Calculated properties

We ran RPBE//rev-vdW-DF2 on Mo(C6H6) on Mo(111) (remark: the same calculation in rev-vdW-DF2 missed its lab check) and found that its energy of formation from Mo(s), CH4(g) and H2(g) is 5.90 eV.
We ran r2SCAN meta-GGA on interstitial chlorine in low-density amorphous InGaZnO4 (5.53 g/cm³) (site where it relaxes to chloride at q = -1, with Cl–Zn bonds of 2.27 and 2.49 Å, Fermi level at the CBM, referenced to ½Cl2) (remark: a learned potential made the glass; not checked against measurements; one site in one model) and found that its formation energy of the defect in the -1 charge state is -1.59 eV.